DFT results

| Crystal | Symmetry | Theory | Remark | net spin moment [Bohr magnetons per atom] |
|---|---|---|---|---|
| Pb2ThO4 | R-3m | DFT (r2SCAN) | - | 0.0 |
| GaHoBa<sub>2</sub>Se<sub>5</sub> | Cmc2<sub>1</sub> | hybrid DFT (HSE06) | 4f moments left out | 0.0 |
| Ge<sub>15</sub>P<sub>8</sub>Te<sub>4</sub> | Pm-3n | r²SCAN+rVV10 | - | 0.0 |
| Be<sub>8</sub>Zn<sub>2</sub>Se<sub>7</sub>S<sub>3</sub> | P1 | r²SCAN+rVV10 | - | 0.0 |
| Al<sub>6</sub>C<sub>3</sub>N<sub>2</sub> | R-3m | DFT (r2SCAN) | - | 0.0 |
| Cs<sub>2</sub>C<sub>14</sub>As<sub>3</sub> | P-1 | r²SCAN+rVV10 | - | 0.0 |
| Ga<sub>3</sub>Cu<sub>2</sub>Co<sub>12</sub>Fe<sub>15</sub> | R-3m | DFT (r2SCAN) | - | 2.1 |
| sodium metasilicate | P6<sub>3</sub>mc | DFT (r2SCAN) | - | 0.0 |
| Si2B2O7 | P21/c | DFT (r2SCAN) | - | 0.0 |
| La<sub>4</sub>C<sub>3</sub> | I-43d | r²SCAN+rVV10 | - | 0.0 |
| Mg<sub>2</sub>SeS | P4/mmm | DFT (r2SCAN) | - | 0.0 |
| Pt<sub>14</sub>Te<sub>25</sub> | P3 | optB86b-vdW | - | 0.0 |
| Ti<sub>8</sub>ScN<sub>11</sub> | P-1 | DFT (r2SCAN) | - | 0.0 |
| RhPrTe | F-43m | r²SCANh | 4f moments left out | 0.0 |
| Hf<sub>4</sub>Ge<sub>2</sub>SbTe | Amm2 | DFT (r2SCAN) | - | 0.0 |
| Ti<sub>2</sub>ScN<sub>3</sub> | P4/nmm | DFT (r2SCAN) | - | 0.0 |
| Bi<sub>2</sub>Rh<sub>3</sub>Sc<sub>2</sub> | P4/mmm | DFT (r2SCAN) | - | 0.0 |
| AlZr3Ge2Te3 | Pmm2 | r²SCAN+rVV10 | - | 0.0 |
| Ag2BeGeO4 | I-4 | hybrid DFT (HSE06) | - | 0.0 |
| Mn<sub>15</sub>KSe<sub>15</sub>I | Cm | hybrid DFT (HSE06) | - | 0.0 |
| Al<sub>2</sub>Tc | I4/mmm | DFT (r2SCAN) | - | 0.3 |
| PbCaTe<sub>2</sub> | R-3m | r²SCAN+rVV10 | - | 0.0 |
| Ta<sub>7</sub>Cu<sub>3</sub>O<sub>19</sub> | P6<sub>3</sub>/m | DFT (r2SCAN) | - | 0.0 |
| Si<sub>7</sub>C<sub>6</sub> | P-4m2 | DFT (r2SCAN) | - | 0.0 |